{"formula": "CaTl2I4", "sg": "#12", "xc": "LDA", "orientationally averaged effective hole mass (harmonic average) [mₑ]": 0.868, "arithmetic mean of the Voigt and Reuss shear moduli [GPa]": 8.79, "VRH Young's modulus [GPa]": 22.42, "Poisson's ratio (Voigt–Reuss–Hill average)": 0.275, "longitudinal wave velocity of the polycrystalline aggregate [km/s]": 2.150}
{"formula": "B6As5Sb", "sg": "Pm", "xc": "GLLB-SC", "orientationally averaged effective hole mass (harmonic average) [mₑ]": 0.243}
{"formula": "ZrPtS3Se", "sg": "Pm", "xc": "LDA", "orientationally averaged effective hole mass (harmonic average) [mₑ]": 0.934}
{"formula": "C2Cl3N", "sg": "#36", "case": "under 3 GPa", "xc": "rVV10", "orientationally averaged effective hole mass (harmonic average) [mₑ]": 1.662}
{"formula": "Li2MgSnTe4", "sg": "#82", "xc": "BEEF-vdW", "orientationally averaged effective hole mass (harmonic average) [mₑ]": 0.436}
{"formula": "Cs2AgBiBr6 double perovskite", "case": "+2.4% biaxial strain parallel to (001)", "xc": "LDA", "orientationally averaged effective hole mass (harmonic average) [mₑ]": 0.320, "E(ε) − E(0) [meV atom⁻¹]": 7.872, "average in-plane stress (σ_xx + σ_yy)/2 (tensile > 0) [GPa]": 1.455}
{"formula": "CS2", "sg": "#62", "xc": "r2SCAN+D3(BJ)", "orientationally averaged effective hole mass (harmonic average) [mₑ]": 1.601}
{"formula": "C6H8O4", "sg": "P1", "case": "at 4 GPa", "xc": "HSE06+D3(BJ)", "remark": "doubtful", "orientationally averaged effective hole mass (harmonic average) [mₑ]": 4.347}
{"formula": "C5H8F4N2O", "sg": "C2/c", "case": "+1.5% biaxial strain in the (001) plane", "xc": "r2SCAN+D3(BJ)", "remark": "doubtful", "orientationally averaged effective hole mass (harmonic average) [mₑ]": 8.864}
{"formula": "C6H8N10O10", "sg": "#2", "xc": "HISS", "remark": "doubtful", "orientationally averaged effective hole mass (harmonic average) [mₑ]": 2.582}
{"formula": "MoO3", "sg": "#173", "xc": "r2SCAN", "remark": "doubtful", "orientationally averaged effective hole mass (harmonic average) [mₑ]": 7.328}
{"formula": "C6ClI2N3O6", "sg": "#5", "xc": "rVV10", "remark": "doubtful", "orientationally averaged effective hole mass (harmonic average) [mₑ]": 2.463}
{"formula": "Ga3AlSe2S2", "sg": "#156", "xc": "r2SCAN", "orientationally averaged effective hole mass (harmonic average) [mₑ]": 0.535}
{"formula": "MgCdZnHgS4", "sg": "#25", "xc": "r2SCAN", "orientationally averaged effective hole mass (harmonic average) [mₑ]": 0.469, "arithmetic mean of the Voigt and Reuss shear moduli [GPa]": 20.36, "VRH Young's modulus [GPa]": 55.22, "Poisson's ratio (Voigt–Reuss–Hill average)": 0.356, "longitudinal wave velocity of the polycrystalline aggregate [km/s]": 4.390}
{"formula": "InSeBr", "sg": "#186", "xc": "LDA", "orientationally averaged effective hole mass (harmonic average) [mₑ]": 0.559}
{"formula": "C10H8N2", "sg": "P21/c", "case": "at 3 GPa", "xc": "r2SCAN+D3(BJ)", "orientationally averaged effective hole mass (harmonic average) [mₑ]": 2.442}
{"formula": "C2H4N2Se2", "sg": "P21/c", "case": "on the lattice of C2H4N2S2", "xc": "HSE06+D3", "remark": "doubtful", "orientationally averaged effective hole mass (harmonic average) [mₑ]": 1.371}
{"formula": "C12H12N2Te2", "sg": "#2", "case": "under 2 GPa", "xc": "TASK", "orientationally averaged effective hole mass (harmonic average) [mₑ]": 0.981}
{"formula": "α-CaF2", "case": "uniaxial [111] strain of +0.5%", "xc": "r2SCAN", "orientationally averaged effective hole mass (harmonic average) [mₑ]": 2.003, "E(ε) − E(0) [meV atom⁻¹]": 0.098, "uniaxial stress (tension positive) [GPa]": 0.463}
{"formula": "GaSCl", "sg": "Amm2", "case": "+1.5% biaxial strain in the (001) plane, other dimensions held", "xc": "r2SCAN+D3(BJ)", "orientationally averaged effective hole mass (harmonic average) [mₑ]": 1.750, "E(ε) − E(0) [meV atom⁻¹]": 2.371, "average in-plane stress (σ_xx + σ_yy)/2 (tensile > 0) [GPa]": 1.130}
{"formula": "Li3TaO4", "sg": "#31", "xc": "r2SCAN", "remark": "doubtful", "orientationally averaged effective hole mass (harmonic average) [mₑ]": 3.303}
{"formula": "W2MoSe6", "sg": "#187", "case": "+1.5% biaxial strain parallel to (0001)", "xc": "GFN1-xTB (tight binding)", "remark": "doubtful: it relaxed to a cell whose proportions differ from the given one's by over 8%", "orientationally averaged effective hole mass (harmonic average) [mₑ]": 0.703, "E(ε) − E(0) [meV atom⁻¹]": 4.858, "average in-plane stress (σ_xx + σ_yy)/2 (tensile > 0) [GPa]": 2.566}
{"formula": "K2TeI6", "sg": "#87", "xc": "PBEsol", "orientationally averaged effective hole mass (harmonic average) [mₑ]": 0.611}
{"formula": "Ge2S3Se", "case": "nanosheet, fixed Sn2S3Se cell", "xc": "PBEsol", "orientationally averaged effective hole mass (harmonic average) [mₑ]": 0.314}
{"formula": "C3FN", "sg": "#11", "case": "under 3 GPa", "xc": "LDA", "orientationally averaged effective hole mass (harmonic average) [mₑ]": 3.112}
{"formula": "LiYTi2O6", "sg": "#146", "xc": "GLLB-SC", "remark": "doubtful", "orientationally averaged effective hole mass (harmonic average) [mₑ]": 6.698}
{"formula": "CuGaC4N4", "sg": "#215", "xc": "LAK", "remark": "doubtful", "orientationally averaged effective hole mass (harmonic average) [mₑ]": 5.325}
{"formula": "Cd2Zn2Se3Te", "sg": "C2", "case": "+0.5% biaxial strain in the (001) plane", "xc": "r2SCAN", "orientationally averaged effective hole mass (harmonic average) [mₑ]": 0.243, "E(ε) − E(0) [meV atom⁻¹]": 0.235, "average in-plane stress (σ_xx + σ_yy)/2 (tensile > 0) [GPa]": 0.368}
{"formula": "C6Cl6", "sg": "#14", "case": "+1% biaxial strain parallel to (100)", "xc": "r2SCAN+D3(BJ)-ATM", "orientationally averaged effective hole mass (harmonic average) [mₑ]": 3.117, "E(ε) − E(0) [meV atom⁻¹]": 0.167, "average in-plane stress (σ_xx + σ_yy)/2 (tensile > 0) [GPa]": 0.153}
{"formula": "Ca4Zn2As2BiSb", "sg": "#8", "xc": "PBEsol+D3", "orientationally averaged effective hole mass (harmonic average) [mₑ]": 0.226}
{"formula": "Sr3GeO", "sg": "#62", "case": "+1.5% (001) biaxial strain, out-of-plane dimension fixed", "xc": "PBEsol", "orientationally averaged effective hole mass (harmonic average) [mₑ]": 0.163, "E(ε) − E(0) [meV atom⁻¹]": 3.615, "average in-plane stress (σ_xx + σ_yy)/2 (tensile > 0) [GPa]": 1.562}
{"formula": "CCl3F3Si", "sg": "#12", "case": "uniaxial [100] strain of +1.6%", "xc": "r2SCAN+D3(BJ)-ATM", "remark": "doubtful", "orientationally averaged effective hole mass (harmonic average) [mₑ]": 2.861}